Within r²SCAN+rVV10, polar orthorhombic (Pca21) HfO2 with Sr on 3.12% of the cation sites and compensating vacancies on 1.56% of the O sites (clamped to the polar phase's (111) plane at +2% biaxial strain, in its own lowest orientation, one quasi-random Hf31SrO63 cell) is found to have an effective coordination number around Sr of 6.3, a mean bond distance of Sr to its bonded neighbours of 2.450 Å, an effective coordination number around Hf of 6.6, a mean bond distance of Hf to its bonded neighbours of 2.137 Å, an effective coordination number around O of 3.3 and a mean bond distance of O to its bonded neighbours of 2.139 Å.

Within r²SCAN+rVV10, the 4-formula-unit SrTiO3 perovskite supercell with 3 Ba substituted for Sr (lowest arrangement found, (110) film at +2% biaxial strain, space group Pm) (remark: not checked against measurements; for one orientation of the dopants) is found to have an effective number of nearest neighbors around Sr of 11.5, a largest deviation of Sr from its ideal lattice site of 0.18 Å, an average Ti–ligand bond length of 1.942 Å, a shortest nearest-neighbour bond length at Ti sites of 1.845 Å, an effective number of nearest neighbors around Ti of 4.9 and a largest deviation of Ti from its ideal lattice site of 0.23 Å.

a (110)-oriented SrTiO3/BaTiO3 perovskite superlattice (Pm structure, 1/3 cation layers per period, no external stress) was studied in r²SCAN+rVV10 (remark: not checked against measurements), where its effective number of nearest neighbors around Sr equals 11.7, its largest deviation of Sr from its ideal lattice site equals 0.13 Å, its average Ti–ligand bond length equals 1.955 Å, its shortest nearest-neighbour bond length at Ti sites equals 1.872 Å, its effective number of nearest neighbors around Ti equals 5.4 and its largest deviation of Ti from its ideal lattice site equals 0.17 Å.

Within r²SCAN+rVV10, the 4-formula-unit SrTiO3 perovskite supercell with 1 Ba substituted for Sr (Pm phase under (111) epitaxial strain of -2%) (remark: not checked against measurements; for one orientation of the dopants) is found to have an effective number of nearest neighbors around Sr of 11.9, a largest deviation of Sr from its ideal lattice site of 0.04 Å, an average Ti–ligand bond length of 1.941 Å, a shortest nearest-neighbour bond length at Ti sites of 1.901 Å, an effective number of nearest neighbors around Ti of 6 and a largest deviation of Ti from its ideal lattice site of 0.05 Å.

antipolar orthorhombic Pbca ZrO2 with a strontium cation fraction of 3.12% and a compensating oxygen-vacancy concentration of 1.56% of O sites (-3% biaxial strain relative to the polar phase's (111) plane, lowest-energy orientation for this phase, one Zr31SrO63 SQS cell) was studied in r²SCAN+rVV10, where its effective coordination number around Sr equals 6.0, its mean bond distance of Sr to its bonded neighbours equals 2.439 Å, its effective coordination number around Zr equals 6.7, its mean bond distance of Zr to its bonded neighbours equals 2.125 Å, its effective coordination number around O equals 3.4 and its mean bond distance of O to its bonded neighbours equals 2.126 Å.

P42/nmc tetragonal ZrO2 containing 6.25% strontium and 6.25% molybdenum on the metal sites (no applied stress, one SQS realization with cell contents Zr28Sr2Mo2O64) was studied in r²SCAN+rVV10, where its effective coordination number around Sr equals 7.9, its mean bond distance of Sr to its bonded neighbours equals 2.447 Å, its effective coordination number around Zr equals 6.5, its mean bond distance of Zr to its bonded neighbours equals 2.149 Å, its effective coordination number around Mo equals 4.1 and its mean bond distance of Mo to its bonded neighbours equals 1.805 Å.

Within r²SCAN+rVV10, Sr-doped tetragonal (P42/nmc) HfO2 with Sr on 3.12% of cation sites and compensating vacancies on 1.56% of O sites (no applied stress, one SQS realization with cell contents Hf31SrO63) (remark: the tetragonal cell is distorted, and is tetragonal only on average; the atoms moved further after the cell was relaxed, which leaves some stress) is found to have an effective coordination number around Sr of 7.6, a mean bond distance of Sr to its bonded neighbours of 2.524 Å, an effective coordination number around Hf of 6.6, a mean bond distance of Hf to its bonded neighbours of 2.129 Å, an effective coordination number around O of 3.3 and a mean bond distance of O to its bonded neighbours of 2.133 Å.

Within r²SCAN+rVV10, Sr-doped monoclinic Hf0.75Zr0.25O2 (P21/c) with Sr on 3.12% of cation sites and charge-compensating vacancies on 1.56% of O sites (no applied stress, one SQS realization with cell contents Hf23Zr8SrO63) is found to have an effective coordination number around Sr of 5.7, a mean bond distance of Sr to its bonded neighbours of 2.391 Å, an effective coordination number around Hf of 6.7, a mean bond distance of Hf to its bonded neighbours of 2.125 Å, an effective coordination number around Zr of 6.6 and a mean bond distance of Zr to its bonded neighbours of 2.136 Å.

Within r²SCAN+rVV10, the 4-formula-unit SrTiO3 perovskite supercell with 1 Ba substituted for Sr ((110) film clamped to the lattice of SrRuO3, space group Pm) (remark: not checked against measurements; functionals give different space groups; for one orientation of the dopants) is found to have an effective number of nearest neighbors around Sr of 11.9, a largest deviation of Sr from its ideal lattice site of 0.08 Å, an average Ti–ligand bond length of 1.951 Å, a shortest nearest-neighbour bond length at Ti sites of 1.896 Å, an effective number of nearest neighbors around Ti of 5.8 and a largest deviation of Ti from its ideal lattice site of 0.10 Å.

Within r²SCAN+rVV10, polar orthorhombic (Pca21) Hf0.5Zr0.5O2 with Sr on 3.12% of the cation sites and compensating vacancies on 1.56% of the O sites ((111) film at -2% biaxial strain, one quasi-random Zr16Hf15SrO63 cell) is found to have an effective coordination number around Sr of 6.3, a mean bond distance of Sr to its bonded neighbours of 2.426 Å, an effective coordination number around Hf of 6.7, a mean bond distance of Hf to its bonded neighbours of 2.114 Å, an effective coordination number around Zr of 6.7 and a mean bond distance of Zr to its bonded neighbours of 2.130 Å.

Within r²SCAN+rVV10, the P42/nmc polymorph of ZrO2 with an overall cation-site Sr occupancy of 6.25%, a compensating O-site vacancy fraction of 3.12% and the dopants ordered to fill contiguous cation planes one at a time, perpendicular to the polar polymorph's c axis (supercell of Zr30Sr2O62, σij = 0 for all components) (remark: the tetragonal cell is distorted, and is tetragonal only on average) is found to have an effective coordination number around Sr of 7.5, a mean bond distance of Sr to its bonded neighbours of 2.508 Å, an effective coordination number around Zr of 6.6, a mean bond distance of Zr to its bonded neighbours of 2.146 Å, an effective coordination number around O of 3.3 and a mean bond distance of O to its bonded neighbours of 2.151 Å.

Within r²SCAN+rVV10, monoclinic (P21/c) Hf0.5Zr0.5O2 with Sr on 6.25% of the cation sites and compensating vacancies on 3.12% of the O sites (clamped to the polar phase's (001) plane at -2% biaxial strain, in its own lowest orientation, one quasi-random Hf15Zr15Sr2O62 cell) is found to have an effective coordination number around Sr of 5.3, a mean bond distance of Sr to its bonded neighbours of 2.403 Å, an effective coordination number around Hf of 6.5, a mean bond distance of Hf to its bonded neighbours of 2.105 Å, an effective coordination number around Zr of 6.4 and a mean bond distance of Zr to its bonded neighbours of 2.117 Å.

Within r²SCAN+rVV10, a perovskite SrTiO3 supercell of 4 formula units with 2 Sr replaced by Na and 1 O removed (energetically most favorable arrangement found, stress-free monoclinic cell (Cm)) (remark: not checked against measurements) is found to have an effective number of nearest neighbors around Sr of 8.6, a largest deviation of Sr from its ideal lattice site of 0.24 Å, an average Ti–ligand bond length of 1.885 Å, a shortest nearest-neighbour bond length at Ti sites of 1.758 Å, an effective number of nearest neighbors around Ti of 4.6 and a largest deviation of Ti from its ideal lattice site of 0.47 Å.

Within r²SCAN+rVV10, monoclinic (P21/c) HfO2 with Sr on 6.25% of the cation sites and compensating vacancies on 3.12% of the O sites (clamped to the polar phase's (001) plane at -2% biaxial strain, in its own lowest orientation, one quasi-random Hf30Sr2O62 cell) is found to have an effective coordination number around Sr of 5.7, a mean bond distance of Sr to its bonded neighbours of 2.393 Å, an effective coordination number around Hf of 6.4, a mean bond distance of Hf to its bonded neighbours of 2.102 Å, an effective coordination number around O of 3.3 and a mean bond distance of O to its bonded neighbours of 2.107 Å.

Within r²SCAN+rVV10, La/Al co-substituted Sr2TiO4 (Ruddlesden-Popper phase, 2 La replacing Sr and 2 Al replacing Ti in 4 f.u.) (lowest arrangement found, stress-free, space group Pmma) (remark: not checked against measurements) is found to have an effective number of nearest neighbors around Sr of 8.8, a largest deviation of Sr from its ideal lattice site of 0.07 Å, an average Al–ligand bond length of 1.879 Å, a shortest nearest-neighbour bond length at Al sites of 1.868 Å, an effective number of nearest neighbors around Al of 5.2 and a largest deviation of Al from its ideal lattice site of 0.12 Å.